First-principles data

monoclinic Pb₄Sn₂SeSTe₄ (#8) / GGA-PBEsol / average distance between Se and its 6 nearest neighbours: 3.029 Å / average distance between S and its 6 nearest neighbours: 2.962 Å